Simulation summary

wurtzite Al0.67Sc0.33N with Zn on 8.33% of the cation sites and O on 8.33% of the anion sites, stress-free, one quasi-random Al28Sc16Zn4N44O4 cell by HSE06 => c-axis longitudinal acoustic velocity with piezoelectric stiffening 8.20 km/s
Li/Ti co-substituted wurtzite GaN with cation-site fractions of 12.5% Li and 25% Ti, zero stress, one Ga$_{30}$Ti$_{12}$Li$_{6}$N$_{48}$ special quasirandom structure (SQS) by LDA (remark: not checked against measurements) => c-axis longitudinal acoustic velocity with piezoelectric stiffening 6.78 km/s